Formula & Symmetry & Functional & Hole mass (harmonic mean over directions) [m_e] \\
\hline
MgBaAsH & P3m1, No. 156 & r2SCAN & 0.608 \\